Computed values

Crystal & Space group & Case & Theory & γ$_{surf}$ [J m-2] \\
\hline
(107) Pu$_2$Tl$_3$ surface & I4/mmm & - & r²SCAN & 0.68 \\
Nb3WMo6 & P21/m & (113) surface & r²SCAN & 2.94 \\
(001) TiGa$_2$ surface & I4$_1$/amd & - & r²SCAN & 1.36 \\
(11$\bar{2}$0) Rh$_2$AlSi$_2$ surface & P$\bar{3}$m1 & - & r²SCAN & 1.38 \\
(100) CuMnVO$_4$ surface & Cmcm & - & r2SCAN+U+rVV10 & 0.84 \\
(110) TaGe surface & P2$_1$3 & - & r²SCAN & 1.84 \\
(100) NiTi$_2$O$_5$ surface & Cmcm & - & r²SCAN & 0.88 \\
(110) InAl$_2$N$_3$ surface & Cmc2$_1$ & - & r²SCAN & 2.05 \\